First-principles data

We ran transition-state theory on r2SCAN+rVV10 on the etch step (*Si)2(*SiF)SiF + HF(g) → (*Si)(*SiF)SiF2 + *SiH (HF breaking the Si-Si back bond) on Si(100)-(2×1), with one F on each dimer atom (1.18 nm² cell) (remark: this method missed its lab check on barriers) and found that its log10 of the rate of crossing the barrier in s⁻¹ (from the gas at 1 Torr, per free site, 25 °C) is -15.0, its log10 of the rate of crossing the barrier in s⁻¹ (from the gas at 1 Torr, per free site, 250 °C) is -7.3, its log10 of the rate of crossing the barrier in s⁻¹ (from the gas at 1 Torr, per free site, 600 °C) is -3.1, its log10 of the rate constant of crossing the barrier in s⁻¹ (from the adsorbed state, 25 °C) is -12.1, its log10 of the rate constant of crossing the barrier in s⁻¹ (from the adsorbed state, 250 °C) is -1.7 and its log10 of the rate constant of crossing the barrier in s⁻¹ (from the adsorbed state, 600 °C) is 3.8.